Computed values

Calculations on LiSr2Ge3 (space group Pnnm) (r2SCAN structure, axes c < a < b) with r2SCAN+SOC + Boltzmann transport with a constant mean free path (remark: the same calculation in r2SCAN missed its lab check; so anisotropic that a polycrystal's value can lie far from the mean; numerically unsure, as it hardly conducts in one direction) yield an ordinary R$_H$ (B ∥ a, B → 0, 295 K) of 2.10 ×10⁻¹⁰ m³/C, a low-field Hall coefficient R$_0$ for H ∥ b at T = 295 K of 16.3 ×10⁻¹⁰ m³/C, a R$_H$ (ordinary, B → 0, B ∥ c, T = 295 K, negative if electron-like) of 28.6 ×10⁻¹⁰ m³/C and a 295 K ordinary Hall coeff. (low field, avg. over directions, − for electrons, + for holes) of 15.7 ×10⁻¹⁰ m³/C.
With HSE06 + Boltzmann transport with a constant mean free path, we obtain for Ru1 Y3 (space group Pnma) (structure optimized with r2SCAN, axes chosen so that b > a > c) (remark: the same calculation in r2SCAN missed its lab check) an ordinary R$_H$ (B ∥ a, B → 0, 295 K) of -4.45 ×10⁻¹⁰ m³/C, a low-field Hall coefficient R$_0$ for H ∥ b at T = 295 K of -5.26 ×10⁻¹⁰ m³/C, a R$_H$ (ordinary, B → 0, B ∥ c, T = 295 K, negative if electron-like) of 6.34 ×10⁻¹⁰ m³/C and a 295 K ordinary Hall coeff. (low field, avg. over directions, − for electrons, + for holes) of -1.12 ×10⁻¹⁰ m³/C.
With r2SCAN+SOC + Boltzmann transport with a constant relaxation time, we obtain for Ir3 Lu5 (space group P6$_3$/mcm) (r2SCAN-relaxed structure) (remark: the same calculation in r2SCAN missed its lab check on Hall coefficients for a constant mean free path; the mean Hall coefficient's sign depends on the scattering that is assumed; may not be converged) an ordinary R$_H$ (B ∥ a, B → 0, 295 K) of -0.008 ×10⁻¹⁰ m³/C, a R$_H$ (ordinary, B → 0, B ∥ c, T = 295 K, negative if electron-like) of 1.91 ×10⁻¹⁰ m³/C and a 295 K ordinary Hall coeff. (low field, avg. over directions, − for electrons, + for holes) of 0.630 ×10⁻¹⁰ m³/C.
Calculations on Al5W (space group P6322) (r2SCAN structure) with PBEsol + Boltzmann transport with a constant mean free path (remark: the same calculation in r2SCAN missed its lab check) yield an ordinary R$_H$ (B ∥ a, B → 0, 295 K) of -5.45 ×10⁻¹⁰ m³/C, a R$_H$ (ordinary, B → 0, B ∥ c, T = 295 K, negative if electron-like) of -0.215 ×10⁻¹⁰ m³/C and a 295 K ordinary Hall coeff. (low field, avg. over directions, − for electrons, + for holes) of -3.71 ×10⁻¹⁰ m³/C.
Calculations on D8m V$_5$Si$_3$ (r2SCAN-relaxed structure) with HSE06 + Boltzmann transport with a constant mean free path (remark: the same calculation in r2SCAN missed its lab check; the mean Hall coefficient's sign depends on the scattering that is assumed) yield an ordinary R$_H$ (B ∥ a, B → 0, 295 K) of 2.77 ×10⁻¹⁰ m³/C, a R$_H$ (ordinary, B → 0, B ∥ c, T = 295 K, negative if electron-like) of 9.85 ×10⁻¹⁰ m³/C and a 295 K ordinary Hall coeff. (low field, avg. over directions, − for electrons, + for holes) of 5.13 ×10⁻¹⁰ m³/C.
Calculations on Li2CuP (space group P63/mmc) (r2SCAN structure) with LAK + Boltzmann transport with a constant mean free path (remark: the same calculation in r2SCAN missed its lab check; so anisotropic that a polycrystal's value can lie far from the mean) yield an ordinary R$_H$ (B ∥ a, B → 0, 295 K) of -28.3 ×10⁻¹⁰ m³/C, a R$_H$ (ordinary, B → 0, B ∥ c, T = 295 K, negative if electron-like) of 43.9 ×10⁻¹⁰ m³/C and a 295 K ordinary Hall coeff. (low field, avg. over directions, − for electrons, + for holes) of -4.24 ×10⁻¹⁰ m³/C.
Calculations on B2 Co1 Mo2 (space group Immm) (r²SCAN geometry, a < b < c setting) with PBEsol + Boltzmann transport with a constant relaxation time (remark: the same calculation in r2SCAN missed its lab check on Hall coefficients for a constant mean free path) yield an ordinary R$_H$ (B ∥ a, B → 0, 295 K) of 0.329 ×10⁻¹⁰ m³/C, a low-field Hall coefficient R$_0$ for H ∥ b at T = 295 K of -1.42 ×10⁻¹⁰ m³/C, a R$_H$ (ordinary, B → 0, B ∥ c, T = 295 K, negative if electron-like) of 1.83 ×10⁻¹⁰ m³/C and a 295 K ordinary Hall coeff. (low field, avg. over directions, − for electrons, + for holes) of 0.248 ×10⁻¹⁰ m³/C.
Calculations on rutile NbO$_2$ (r2SCAN-relaxed structure) with HSE06 + Boltzmann transport with a constant mean free path (remark: the same calculation in r2SCAN missed its lab check; the lattice has imaginary phonons at 295 K in one or more functionals; so anisotropic that a polycrystal's value can lie far from the mean) yield an ordinary R$_H$ (B ∥ a, B → 0, 295 K) of -2.80 ×10⁻¹⁰ m³/C, a R$_H$ (ordinary, B → 0, B ∥ c, T = 295 K, negative if electron-like) of -16.5 ×10⁻¹⁰ m³/C and a 295 K ordinary Hall coeff. (low field, avg. over directions, − for electrons, + for holes) of -7.36 ×10⁻¹⁰ m³/C.
With PBEsol + Boltzmann transport with a constant relaxation time, we obtain for Nb$_2$CS MAX phase (r2SCAN-relaxed structure) (remark: the same calculation in r2SCAN missed its lab check on Hall coefficients for a constant mean free path; a component's sign depends on the scattering that is assumed; so anisotropic that a polycrystal's value can lie far from the mean) an ordinary R$_H$ (B ∥ a, B → 0, 295 K) of 0.372 ×10⁻¹⁰ m³/C, a R$_H$ (ordinary, B → 0, B ∥ c, T = 295 K, negative if electron-like) of 1.36 ×10⁻¹⁰ m³/C and a 295 K ordinary Hall coeff. (low field, avg. over directions, − for electrons, + for holes) of 0.701 ×10⁻¹⁰ m³/C.
With r2SCAN + Boltzmann transport with a constant relaxation time, we obtain for rock-salt ZrC (r2SCAN-relaxed structure) (remark: this method missed its lab check on Hall coefficients for a constant mean free path; the mean Hall coefficient's sign depends on the scattering that is assumed) an ordinary R$_H$ (295 K, B → 0) of -1.14 ×10⁻¹⁰ m³/C.
Calculations on AlB2-type NbB$_2$ (space group P6/mmm) with PBEsol + Boltzmann transport with electron-phonon scattering (remark: the same calculation in r2SCAN missed its lab check on Hall coefficients for a constant mean free path) yield an ordinary R$_H$ (B ∥ a, B → 0, 295 K) of -1.06 ×10⁻¹⁰ m³/C, a R$_H$ (ordinary, B → 0, B ∥ c, T = 295 K, negative if electron-like) of -0.582 ×10⁻¹⁰ m³/C, a 295 K ordinary Hall coeff. (low field, avg. over directions, − for electrons, + for holes) of -0.901 ×10⁻¹⁰ m³/C and a μ$_{Hall}$ (295 K, e-ph scattering only, from direction-averaged quantities) of 11 cm² V⁻¹ s⁻¹.
Calculations on InMo6S8 (space group R-3) (r2SCAN structure) with r2SCAN+SOC + Boltzmann transport with a constant relaxation time (remark: the same calculation in r2SCAN missed its lab check on Hall coefficients for a constant mean free path; the mean Hall coefficient's sign depends on the scattering that is assumed) yield an ordinary R$_H$ (B ∥ a, B → 0, 295 K) of -3.89 ×10⁻¹⁰ m³/C, a R$_H$ (ordinary, B → 0, B ∥ c, T = 295 K, negative if electron-like) of -2.38 ×10⁻¹⁰ m³/C and a 295 K ordinary Hall coeff. (low field, avg. over directions, − for electrons, + for holes) of -3.39 ×10⁻¹⁰ m³/C.
With PBEsol + Boltzmann transport with a constant mean free path, we obtain for YTe3 (space group Cmcm) (r2SCAN structure, axes a < c < b) (remark: the same calculation in r2SCAN missed its lab check; without dispersion, so weakly bound layers or chains may lie too far apart; so anisotropic that a polycrystal's value can lie far from the mean; numerically unsure, as it hardly conducts in one direction) an ordinary R$_H$ (B ∥ a, B → 0, 295 K) of 0.695 ×10⁻¹⁰ m³/C, a low-field Hall coefficient R$_0$ for H ∥ b at T = 295 K of 0.055 ×10⁻¹⁰ m³/C, a R$_H$ (ordinary, B → 0, B ∥ c, T = 295 K, negative if electron-like) of -9.88 ×10⁻¹⁰ m³/C and a 295 K ordinary Hall coeff. (low field, avg. over directions, − for electrons, + for holes) of -3.04 ×10⁻¹⁰ m³/C.
Calculations on Ca1 Pt1 Sb1 (space group Pnma) (r²SCAN meta-GGA geometry, axes labelled c, a, b from longest to shortest) with LAK + Boltzmann transport with a constant relaxation time (remark: the same calculation in r2SCAN missed its lab check on Hall coefficients for a constant mean free path; a component's sign depends on the scattering that is assumed; so anisotropic that a polycrystal's value can lie far from the mean) yield an ordinary R$_H$ (B ∥ a, B → 0, 295 K) of 8.30 ×10⁻¹⁰ m³/C, a low-field Hall coefficient R$_0$ for H ∥ b at T = 295 K of 0.869 ×10⁻¹⁰ m³/C, a R$_H$ (ordinary, B → 0, B ∥ c, T = 295 K, negative if electron-like) of 4.58 ×10⁻¹⁰ m³/C and a 295 K ordinary Hall coeff. (low field, avg. over directions, − for electrons, + for holes) of 4.58 ×10⁻¹⁰ m³/C.
With LAK + Boltzmann transport with a constant mean free path, we obtain for LuPtIn (space group P-62m) (r2SCAN structure) (remark: the same calculation in r2SCAN missed its lab check; so anisotropic that a polycrystal's value can lie far from the mean) an ordinary R$_H$ (B ∥ a, B → 0, 295 K) of 1.52 ×10⁻¹⁰ m³/C, a R$_H$ (ordinary, B → 0, B ∥ c, T = 295 K, negative if electron-like) of 6.05 ×10⁻¹⁰ m³/C and a 295 K ordinary Hall coeff. (low field, avg. over directions, − for electrons, + for holes) of 3.03 ×10⁻¹⁰ m³/C.
Calculations on koutekite (Cu$_5$As$_2$) (structure optimized with r2SCAN, axes chosen so that b > a > c) with r2SCAN + Boltzmann transport with a constant mean free path (remark: this method missed its lab check; the bands' parts of the mean Hall coefficient nearly cancel, so unequal scattering could change even its sign) yield an ordinary R$_H$ (B ∥ a, B → 0, 295 K) of 1.01 ×10⁻¹⁰ m³/C, a low-field Hall coefficient R$_0$ for H ∥ b at T = 295 K of 0.916 ×10⁻¹⁰ m³/C, a R$_H$ (ordinary, B → 0, B ∥ c, T = 295 K, negative if electron-like) of 1.19 ×10⁻¹⁰ m³/C and a 295 K ordinary Hall coeff. (low field, avg. over directions, − for electrons, + for holes) of 1.04 ×10⁻¹⁰ m³/C.
Calculations on La2Ni2Zn (space group Immm) (r2SCAN structure, axes a < b < c) with r2SCAN + Boltzmann transport with a constant relaxation time (remark: this method missed its lab check on Hall coefficients for a constant mean free path; a component's sign depends on the scattering that is assumed) yield an ordinary R$_H$ (B ∥ a, B → 0, 295 K) of 3.41 ×10⁻¹⁰ m³/C, a low-field Hall coefficient R$_0$ for H ∥ b at T = 295 K of 4.65 ×10⁻¹⁰ m³/C, a R$_H$ (ordinary, B → 0, B ∥ c, T = 295 K, negative if electron-like) of 4.91 ×10⁻¹⁰ m³/C and a 295 K ordinary Hall coeff. (low field, avg. over directions, − for electrons, + for holes) of 4.32 ×10⁻¹⁰ m³/C.
With r2SCAN + Boltzmann transport with a constant relaxation time, we obtain for TiP-type HfAs (r2SCAN-relaxed structure) (remark: this method missed its lab check on Hall coefficients for a constant mean free path) an ordinary R$_H$ (B ∥ a, B → 0, 295 K) of -19.6 ×10⁻¹⁰ m³/C, a R$_H$ (ordinary, B → 0, B ∥ c, T = 295 K, negative if electron-like) of -7.59 ×10⁻¹⁰ m³/C and a 295 K ordinary Hall coeff. (low field, avg. over directions, − for electrons, + for holes) of -15.6 ×10⁻¹⁰ m³/C.
Calculations on ε-Au$_3$In (structure optimized with r2SCAN, axes chosen so that b > c > a) with HSE06 + Boltzmann transport with a constant relaxation time (remark: the same calculation in r2SCAN missed its lab check on Hall coefficients for a constant mean free path; the mean Hall coefficient's sign depends on the scattering that is assumed) yield an ordinary R$_H$ (B ∥ a, B → 0, 295 K) of -0.075 ×10⁻¹⁰ m³/C, a low-field Hall coefficient R$_0$ for H ∥ b at T = 295 K of 0.012 ×10⁻¹⁰ m³/C, a R$_H$ (ordinary, B → 0, B ∥ c, T = 295 K, negative if electron-like) of 0.218 ×10⁻¹⁰ m³/C and a 295 K ordinary Hall coeff. (low field, avg. over directions, − for electrons, + for holes) of 0.051 ×10⁻¹⁰ m³/C.
With PBEsol + Boltzmann transport with a constant mean free path, we obtain for CaNiGe2 (space group Cmcm) (r2SCAN structure, axes c < a < b) (remark: the same calculation in r2SCAN missed its lab check; a component's sign depends on the scattering that is assumed) an ordinary R$_H$ (B ∥ a, B → 0, 295 K) of 2.48 ×10⁻¹⁰ m³/C, a low-field Hall coefficient R$_0$ for H ∥ b at T = 295 K of -0.584 ×10⁻¹⁰ m³/C, a R$_H$ (ordinary, B → 0, B ∥ c, T = 295 K, negative if electron-like) of 2.28 ×10⁻¹⁰ m³/C and a 295 K ordinary Hall coeff. (low field, avg. over directions, − for electrons, + for holes) of 1.39 ×10⁻¹⁰ m³/C.
With r2SCAN+SOC + Boltzmann transport with a constant mean free path, we obtain for C2 Co1 Y1 (space group Amm2) (r²SCAN geometry, a < b < c setting) (remark: the same calculation in r2SCAN missed its lab check; the mean Hall coefficient's sign depends on the scattering that is assumed) an ordinary R$_H$ (B ∥ a, B → 0, 295 K) of 7.48 ×10⁻¹⁰ m³/C, a low-field Hall coefficient R$_0$ for H ∥ b at T = 295 K of 1.09 ×10⁻¹⁰ m³/C, a R$_H$ (ordinary, B → 0, B ∥ c, T = 295 K, negative if electron-like) of -10.7 ×10⁻¹⁰ m³/C and a 295 K ordinary Hall coeff. (low field, avg. over directions, − for electrons, + for holes) of -0.725 ×10⁻¹⁰ m³/C.
With r2SCAN+SOC + Boltzmann transport with a constant relaxation time, we obtain for Ge3 I5 La6 (space group C2/m) (crystal structure from r²SCAN, cell edges b, c, a in order of increasing length) (remark: the same calculation in r2SCAN missed its lab check on Hall coefficients for a constant mean free path; without dispersion, so weakly bound layers or chains may lie too far apart; so anisotropic that a polycrystal's value can lie far from the mean) a 295 K ordinary Hall coeff. (low field, avg. over directions, − for electrons, + for holes) of -24.1 ×10⁻¹⁰ m³/C.
With PBEsol + Boltzmann transport with a constant relaxation time, we obtain for Ga2 La1 Rh3 (space group P6/mmm) (r2SCAN-relaxed structure) (remark: the same calculation in r2SCAN missed its lab check on Hall coefficients for a constant mean free path; may not be converged; so anisotropic that a polycrystal's value can lie far from the mean) an ordinary R$_H$ (B ∥ a, B → 0, 295 K) of -0.225 ×10⁻¹⁰ m³/C, a R$_H$ (ordinary, B → 0, B ∥ c, T = 295 K, negative if electron-like) of 11.1 ×10⁻¹⁰ m³/C and a 295 K ordinary Hall coeff. (low field, avg. over directions, − for electrons, + for holes) of 3.55 ×10⁻¹⁰ m³/C.
With HSE06 + Boltzmann transport with a constant mean free path, we obtain for SnNb3S6 (space group P6322) (r2SCAN structure) (remark: the same calculation in r2SCAN missed its lab check; so anisotropic that a polycrystal's value can lie far from the mean) an ordinary R$_H$ (B ∥ a, B → 0, 295 K) of 8.52 ×10⁻¹⁰ m³/C, a R$_H$ (ordinary, B → 0, B ∥ c, T = 295 K, negative if electron-like) of 15.6 ×10⁻¹⁰ m³/C and a 295 K ordinary Hall coeff. (low field, avg. over directions, − for electrons, + for holes) of 10.9 ×10⁻¹⁰ m³/C.